First-principles data

When a Zn atom (bonded to 5 O; 2.29 Å from the defect) at an O vacancy holding one H (charge -1; as H on metal; the missing O was bonded to 1 In and 2 Ga; nearest metals Ga at 1.7 Å, Ga at 1.8 Å, In at 2.4 Å, Zn at 2.8 Å and Zn at 3.2 Å) in InGaZnO4 (amorphous) is calculated with LAK on r2SCAN geometries (remark: such values missed their lab check; a learned potential made the glass; metals trap two of the electrons, and in HSE06 such forms are almost never as stable as charge +1), the zinc-67 quadrupolar coupling C_Q is -19.1 MHz.